Simulation summary

Crystal & Space group & Theory & Refractive index extrapolated to infinite wavelength & High-frequency relative permittivity & Index of refraction at 589 nm & Static electronic birefringence & Birefringence (λ = 589 nm) & ν$_{d}$ \\
\hline
trigonal CsAc(SeO$_{4}$)$_{2}$ & P$\bar{3}$ & r2SCAN shifted to the HSE06 gap & 1.60 & 2.56 & 1.62 & 0.032 & 0.034 & 56 \\